Computed values

Crystal & Case & Theory & Remark & Mean H-As ICOHP for added H bonded to 1 As [eV] & Mean hydrogen–arsenic bond order (ICOBI) for added hydrogen bound to 1 As \\
\hline
HBr-covered GaAs(110) (2.2 HBr/nm², initially bare) & surface unit cell of 1.35 nm² & r2SCAN+rVV10 & from a provisional projection & -6.09 & 0.93 \\